Calculated properties

| formula | symmetry | case | method | result | experiment |
|---|---|---|---|---|---|
| Ni2Ga3Bi | R-3m, rhombohedral | - | r2SCAN meta-GGA | K0 49 GPa | - |
| AgHgSCl | Pbam, orthorhombic | - | HSE06 hybrid DFT | computed Eg (direct) 2.31 eV | - |
| LiBe2(BO3)F2 | C2, monoclinic | - | r2SCAN meta-GGA | heat of formation -3.0 eV per atom | - |
| Na2ZrBr6 | P21/c | - | r2SCAN meta-GGA | magnetization M 0.0 μB/atom | - |
| Zn(OH)2 | Cmc2_1, orthorhombic | - | r2SCAN+rVV10 | heat of formation -1.3 eV per atom | Zn(OH)2 (P212121): formation enthalpy -643.25 kJ/mol (298 K) |
| NaSnP | P6_3mc, hexagonal | - | optB86b-vdW | ρ_calc 3.76 g/cm³; ΔE vs. competing phases -38 meV atom⁻¹ | - |
| Mn2O3Br | R-3m, rhombohedral | - | DFT (PBE) | average volume per atom 14 Å³/atom | - |
| Ge3B4O8Te4 | I-4, tetragonal | - | DFT (PBE) | magnetization M 0.0 μB/atom | - |
| BaYCuS3 | Cmcm, orthorhombic | - | r2SCAN meta-GGA | heat of formation -2.0 eV per atom | - |
| TmScO3 | Pnma, orthorhombic | - | DFT (PBE) | average volume per atom 12 Å³/atom | - |
| MgMn3C | P4mm, tetragonal | - | r2SCAN meta-GGA | heat of formation -0.1 eV per atom | - |
| CoF3 | C2/m, monoclinic | - | r2SCAN+U | ρ_calc 3.79 g/cm³; ΔE vs. competing phases 7 meV atom⁻¹ | CoF3 (phase not stated): density 3.88 g/cm³ (hexagonal crystals) |
| Cs3Co2O5 | P1, triclinic | - | r2SCAN+U | maximum magnetic moment on an individual atom 2.89 μ_B; saturation magnetisation μ_0M_s 0.06 T; FM stabilisation energy against the most favourable competing order -249 meV per magnetic atom | - |
| Sc2CuSi2 | P4/mbm, tetragonal | - | r2SCAN meta-GGA | heat of formation -0.7 eV per atom | - |
| KReO4 | I41/a | - | HSE06 hybrid DFT | computed band-gap energy 5.9 eV | - |
| CsK | P-6m2 | - | DFT (PBE) | average volume per atom 94 Å³/atom | - |
| KRhBi6 | R-3, rhombohedral | - | r2SCAN meta-GGA | computed band-gap energy 0.0 eV | - |
| AgBrCl | C2/m, monoclinic | - | r2SCAN+rVV10 | average volume per atom 25 Å³/atom | - |
| FePdO4 | Cmmm, orthorhombic | - | r2SCAN meta-GGA | average volume per atom 10 Å³/atom | - |
| Cr2TaO6 | P4_2/mnm, tetragonal | - | r2SCAN+U | heat of formation -2.6 eV per atom | - |
| Fe5CoGa2 | Amm2, orthorhombic | - | r2SCAN meta-GGA | maximum magnetic moment on an individual atom 2.70 μ_B; saturation magnetisation μ_0M_s 1.71 T; magnitude of the spin polarization at the Fermi level 32 %; FM stabilisation energy against the most favourable competing order 54 meV per magnetic atom | - |
| Ba2ZrTiO6 | Fm-3m, cubic | - | r2SCANh | computed Eg (direct) 3.67 eV; ρ_calc 6.21 g/cm³; ΔE vs. competing phases 0 meV atom⁻¹ | - |
| Na2Ac2V3O10 | I4mm, tetragonal | - | r2SCAN+U | computed band-gap energy 0.0 eV | - |
| CaS·2H2O | P4mm, tetragonal | - | r2SCAN+rVV10 | ρ_calc 2.20 g/cm³; ΔE vs. competing phases 57 meV atom⁻¹; cohesive energy 3.91 eV per atom | - |
| Rh2CrSb | I4/mmm, tetragonal | - | r2SCAN meta-GGA | magnetization M 0.0 μB/atom | - |
| MgB2O(OH)6 | P4_2/n, tetragonal | - | r2SCAN+rVV10 | ρ_calc 2.36 g/cm³; ΔE vs. competing phases -8 meV atom⁻¹; cohesive energy 4.88 eV per atom | MgB2O(OH)6 (pinnoite, P42): density 2.3 g/cm³ |
| CaY | Pm-3m, cubic | - | DFT (PBE) | average volume per atom 36 Å³/atom | - |
| Mn2Fe3F15 | C2, monoclinic | - | r2SCAN+U | ρ_calc 3.69 g/cm³; ΔE vs. competing phases 8 meV atom⁻¹ | - |
| zinc-blende FeAs | - | - | r2SCAN meta-GGA | heat of formation 0.2 eV per atom | FeAs (westerveldite, Pnma): formation enthalpy -43.51 kJ/mol (298.15 K) |
| HoAl2 | Fd-3m, cubic | element: Al | r2SCAN, harmonic | lowest zone-center optical phonon frequency from r2SCAN (imaginary modes shown as negative) 119 1/cm; highest zone-centre mode frequency from r²SCAN, neglecting LO–TO splitting 405 1/cm; DFT (r2SCAN) frequency of the lowest-lying period-doubling lattice mode (imaginary taken as negative) 86 1/cm; r2SCAN most negative phonon frequency (0 if no imaginary modes) 0 1/cm; r²SCAN maximum phonon frequency ω_max 405 1/cm; r²SCAN mean phonon frequency 200 1/cm | - |
| Mo2MnB2 | P4/mbm, tetragonal | - | DFT (PBE) | maximum magnetic moment on an individual atom 2.02 μ_B; saturation magnetisation μ_0M_s 0.00 T; magnitude of the spin polarization at the Fermi level 0.0 %; FM stabilisation energy against the most favourable competing order -22 meV per magnetic atom | - |
| Cu2GeSe3 | C2, monoclinic | - | DFT (PBE) | ρ_calc 5.33 g/cm³; ΔE vs. competing phases 66 meV atom⁻¹; cohesive energy 3.29 eV per atom; N(EF) 0.41 per eV per atom | Cu2GeSe3 (ZnS type): density 5.65 g/cm³ (directly measured, not X-ray) |